Calculated properties

At the r2SCAN ΔSCF on r2SCAN+rVV10 geometries level, a surface Si atom (bonded to H and 2 Si, and to S of the adsorbate; 1.4 Å below the adsorbate-free surface's top heavy atom) beside adsorbed atomic S on Si(100)-2×1 surface saturated with H–Si–Si–OH dimers, all oriented the same way within a row (θ = 0.85 nm⁻²) (remark: its lab check passed, but had no case like this; a bond of the surface opens) shows a binding energy E_b of the silicon 2p3/2 level with respect to the vacuum level of the surface without adsorbates (calibrated to one measured line) of 104.46 eV, a Si 2p3/2 BE shift from the substrate signal of 0.89 eV, an initial-state part of BE(Si 2p3/2) − BE(substrate Si 2p3/2) of 0.44 eV and a relaxation contribution to the Si 2p3/2 chemical shift with respect to the substrate peak of 0.45 eV.